DFT results

Q: What does LDA give for KNaTaNbS6 (P1) (remark: doubtful: it includes the strain energy of another functional's geometry)?
A: The alloy formation enthalpy from the Cm parent compounds KNaNb2S6 and KNaTa2S6 is 0.360 meV atom⁻¹.